Crystal	Space group	Case	Theory	Calculated band gap [eV]
NbMo5	P2/m	(100) surface, 5.5 Å film	GGA-PBEsol	0.0